Calculated properties

r²SCAN+U+rVV10 run on monoclinic Rb2FeCrBr6 (space group P2/m) finished: largest atomic moment = 3.63 μB, magnetisation = 0.00 T, lead of parallel spins over the best other order = -5.1 meV per magnetic atom
DFT (r2SCAN) run on IrO2F2 (space group I41md) finished: largest atomic moment = 0.67 μB, magnetisation = 0.00 T, lead of parallel spins over the best other order = -93.9 meV per magnetic atom
DFT (r2SCAN) run on Sc4PtSi (space group P21/m) finished: largest atomic moment = 0.34 μB, magnetisation = 0.16 T, size of the spin polarisation at Fermi level = 19 %, lead of parallel spins over the best other order = 5 meV per magnetic atom
DFT (r2SCAN) run on rhombohedral Ba3Gd4O9 (space group R32) finished: largest atomic moment = 6.83 μB, magnetisation = 0.00 T, lead of parallel spins over the best other order = -2 meV per magnetic atom